Calculated properties

r2SCAN+rVV10 predicts that Ag₂CuSn in P3m1 has an electronic DOS in a window of about ±0.2 eV centered on the Fermi energy of 0.340 states/eV per atom.

LDA predicts that C15 HfV₂ ((001) biaxial strain, ε = +2%) has an electronic DOS in a window of about ±0.2 eV centered on the Fermi energy of 2.020 states/eV per atom.

PBE gives AlRhCu2 in P2/m (on the lattice of AlAgCu2) an electronic DOS in a window of about ±0.2 eV centered on the Fermi energy of 0.493 states/eV per atom and a Fermi-surface average of vF of 4.557 10⁵ m/s.

AM05 predicts that ordered Ta₀.₂Nb₀.₈C in R3̄m (at p = 12 GPa) (remark: doubtful) has an electronic DOS in a window of about ±0.2 eV centered on the Fermi energy of 0.348 states/eV per atom.